Calculated properties

compound; space group; system; method; remark; result
a single Mo adatom on Mo(110) with Si in a quarter of its top layer; -; -; RPBE; "not checked against measurements; the added element's arrangement is assumed"; "hopping diffusion barrier in the easiest direction 0.813 eV; barrier for exchange with a surface atom 0.758 eV"
loss of one H atom from adsorbed CH3NCHCH to the Co/Si-terminated CoSi(100) surface, leaving CH3NCHC* and H*; -; -; rev-vdW-DF2; "this method missed its lab check; the barrier may be too low, as DFT didn't follow the whole path"; activation barrier from the adsorbed reactant 0.60 eV
substrate-free alpha-Al2O3 film (R-3c corundum) with (11-20) orientation and 6 layers of cations; -; Miller indices referred to a 4.8 × 4.8 × 13.0 Å cell, 1 NH3 adsorbed per 36 Å² surface cell on each side; r²SCAN+rVV10; not checked against measurements; "mean cation Bader charge in cation layer 1 (counted from the surface, mean of both faces) 2.50 e; mean cation Bader charge in cation layer 2 (counted from the surface, mean of both faces) 2.52 e; mean cation Bader charge in cation layer 3 (counted from the surface, mean of both faces) 2.52 e"
polar orthorhombic ZrO2 (space group 29) with cation-site Ni at 9.38% and compensating O vacancies on 4.69% of the O sublattice; -; fully relaxed, single Zr29Ni3O61 SQS; r²SCAN+rVV10; -; "effective coordination number of Ni 4.9; mean bond length of Ni 2.039 Å; effective coordination number of Zr 6.5; mean bond length of Zr 2.135 Å; effective coordination number of O 3.4; mean bond length of O 2.130 Å"
dissociative electron capture by gaseous RuF3(OH) to give RuF2(OH)⁻ and atomic fluorine; -; -; B2GP-PLYP-D3(BJ)//ωB97X-D3(BJ); "not checked against measurements; a ground state's spin is unsure"; thermochemical threshold energy at 0 K 1.05 eV
Al(CH3CH(CH3)O)(CH3) adsorbed on Al-terminated Al3Ti(110); -; -; rev-vdW-DF2; -; "net Bader charge on the adsorbate -0.47 e; work function change on adsorption (one adsorbate per 1.4 nm²) -0.42 eV; highest harmonic wavenumber of the adsorbate 3022 cm-1"
bare Ru(0001); -; "C atom (bonded to 2 H and 2 C; one of 2 alike) of intact adsorbed tricarbonyl(1,3-cyclohexadiene)ruthenium, coverage 0.99 per nm²"; r²SCAN+rVV10; at best metastable, as a reacted form is lower; "shortest bond length C-H 1.09 Å; longest bond length C-H 1.10 Å; shortest bond length C-C 1.51 Å; longest bond length C-C 1.53 Å; height above the adsorbate-free surface's top heavy atom 4.8 Å"
bare (111)-oriented Cu2O surface; -; ordered monolayer of the thiol C6H6S (R-SH → RS* + H*, R = phenyl, H* on a surface anion), surface density 4.84 molecules per nm², 3 in each cell; rev-vdW-DF2; "a non-stoichiometric surface may be more stable; the molecules pull a cation off the surface, and may etch it"; "mean number of bonds to the surface 2 per molecule; mean bond length from the molecule's S to the surface's Cu 2.17 Å"
SiFI2 adsorbed on Si-terminated tetragonal WSi2(112); -; -; rev-vdW-DF2; "the surface itself rearranges; some starts fell apart, so it may be short-lived"; "net Bader charge on the adsorbate -0.35 e; work function change on adsorption (one adsorbate per 1.24 nm²) -0.16 eV; highest harmonic wavenumber of the adsorbate 793 cm-1"
water interstitial (H2O or 2 OH) in amorphous In-Ga-Zn oxide of atomic ratio In:Ga:Zn = 2:1:1; -; at a site beside a void where it rests at charge 0 as a whole molecule, with O bonded to Zn at 2.11 Å, Fermi level at the conduction band minimum, against water vapour; HISS; "a learned potential made the glass; not checked against measurements, and a related check on crystals missed; without dispersion; one site in one model"; formation energy (charge 0) -0.95 eV
monoclinic HfO2; P21/c; C on O's site next to Sn on Hf's site, charge +4, at a 3-fold site of O, C1 symmetry, local vibrational mode: the highest of 3, mainly a stretch of O-C; DFT-r2SCAN; -; "share of the mode's kinetic energy (on the defect's C) 0.72; share of the mode's kinetic energy (on an O 1.27 Å from the defect's C) 0.21; share of the mode's kinetic energy (on an O 1.30 Å from the defect's C, the higher in share of 2 such) 0.04; share of the mode's kinetic energy (on an O 1.30 Å from the defect's C, the lower in share of 2 such) 0.02"
lithium- and boron-codoped wurtzite ZnO, with 8.33% and 8.33% of cation sites occupied, respectively; -; fully relaxed, single Zn40Li4B4O48 SQS; DFT-r2SCAN; not checked against measurements; longitudinal sound speed along c at open circuit 6.34 km/s
O_i in a-In-Ga-Zn-O (In:Ga:Zn = 5:1:6); -; at a site where it rests at charge 0 as a peroxide ion, with O bonded to Zn at 2.15 Å, In at 2.26 Å, Zn at 2.45 Å, and O bonded to Zn at 2.01 Å, In at 2.23 Å, Ga at 2.32 Å; HSE06 (relaxed in HSE06); "a learned potential made the glass; not checked against measurements, and a related check on crystals missed; one site in one model"; transition level above valence band (0/-2) 1.72 eV
reaction NbOCl2(g) + e⁻ → NbCl2⁺(g) + O⁻(g) + e⁻; -; -; B2GP-PLYP-D3(BJ)//ωB97X-D3(BJ); not checked against measurements; thermochemical threshold energy at 0 K 14.17 eV
4H-silicon carbide; -; Si site in a quasi-cubic bilayer of the 4H lattice; DFT-r2SCAN; -; "on-site force constant of Si (softest direction) 25.7 eV/Å²; on-site force constant of Si (intermediate direction) 26.7 eV/Å²; on-site force constant of Si (stiffest direction) 26.7 eV/Å²"
single bismuth adatom on suspended monolayer TiS2 (1T polytype) without defects; -; activated state for permeation through the membrane; r²SCAN+rVV10; the spin state depends on the k-mesh; "Hirshfeld moment of Bi 0.00 μB; net spin moment 0 μB"
conversion of surface-bound WO2Cl2 and AlH3 into surface-bound AlH3Cl and WO2Cl on W(110); -; -; r²SCAN+rVV10//rev-vdW-DF2; "the same calculation in rev-vdW-DF2 missed its lab check; a pose with a barely broken bond is lower"; activation barrier from the separately adsorbed reactants 1.18 eV
O_i in a-In-Ga-Zn-O (In:Ga:Zn = 1:3:6); -; at a site where it rests at charge 0 as a peroxide ion, with O bonded to Zn at 1.97 Å, In at 2.19 Å, and O bonded to Ga at 1.86 Å, Zn at 2.13 Å, Zn at 2.23 Å, Fermi level at the conduction band minimum, against ½O2; HSE06 (relaxed in HSE06); "a learned potential made the glass; not checked against measurements, and a related check on crystals missed; one site in one model"; "formation energy (charge 0) 0.39 eV; formation energy (charge -2) -2.14 eV"
Ir; Fm-3m; Pt on Ir's site at the 1/2⟨110⟩ edge dislocation, Burgers vector 1/2⟨110⟩, line along ⟨112⟩, glide plane (111), one defect per 9.4 Å of line; DFT-PBEsol; -; "distance from Pt to its nearest atom (in the bulk) 2.73 Å; Löwdin charge of Pt (in the bulk) 0.30 e"
gas-phase reaction NH3 + Si(CH3)(OSiH3)3 → CH4 + Si(NH2)(OSiH3)3; -; "second reactant: a molecular model of a methyl; surface modeled: a low-k organosilicate"; ωB97X-D3(BJ); -; "H-C distance (new bond in the first product) 1.10 Å; H-C Mayer bond order (new bond in the first product) 1.00; Si-N distance (new bond in the second product) 1.70 Å; Si-N Mayer bond order (new bond in the second product) 1.31; Hirshfeld charge on the Si at the reaction site in the second product 0.58 e"
Si0.5Ge0.5(100), with OH on each dimer's Si and H on its Ge, on alternate sides of the row, after replacing 2.4 OH per nm² by Cl; -; reaction OH(surface) + 1/2 Cl2(g) → Cl(surface) + 1/2 O2(g) + 1/2 H2(g), 1.23 nm² supercell; rev-vdW-DF2//r²SCAN+rVV10; "r2SCAN+rVV10 missed its lab check on metals; one random arrangement of the alloy"; mean reaction energy (from zero up to this coverage) 1.32 eV
amorphous In-Zn mixed oxide with a molar In-to-Zn ratio of 1:1; -; Zn atom (bonded to 4 O at 1.90 to 2.07 Å), quenched structure 4, no defects; DFT-r2SCAN; "such values missed their lab check; a learned potential made the glass"; "quadrupole coupling C_Q of ⁶⁷Zn 16.6 MHz; field-gradient asymmetry η 0.80"
gas-phase reaction ScCp3 + NH3 → ScCp2(NH2) + CpH; -; -; PBE0-D3(BJ); -; "magnitude of the transition state's imaginary frequency 886 cm-1; N-H distance in the transition state (breaking bond) 1.523 Å; Sc-C distance in the transition state (breaking bond) 3.704 Å; C-H distance in the transition state (forming bond) 1.281 Å; Sc-N distance in the transition state (forming bond) 2.111 Å"
Cl-covered GaAs(110) at a coverage of 11.8 Cl atoms/nm², starting from the clean surface; -; 1.35 nm² supercell; r²SCAN+rVV10; "a rebuilt layer, which a real surface needn't reach; from a provisional projection"; "mean ICOHP of the intact back bonds to As before the modification (lifted surface Ga bonded to 2 Cl of the added atoms) -5.55 eV; mean ICOHP of the intact back bonds to As after the modification (lifted surface Ga bonded to 2 Cl of the added atoms) -5.35 eV"